| Formula | Space group | System | Functional | Mean outward shift of the defect site's first shell of neighbours [Å] | Largest shift of a host atom [Å] |
|---|---|---|---|---|---|
| hexagonal Al2 Ti1 | P6₃/mmc | neutral Ti-site vacancy, calculated in a cell of 36 atoms | DFT (r2SCAN) | 0.028 | 0.052 |
| orthorhombic Ga1 Mg3 Sn4 | Pmmm | neutral Sn-on-Ga antisite defect, calculated in a cell of 32 atoms | DFT (r2SCAN) | 0.069 | 0.155 |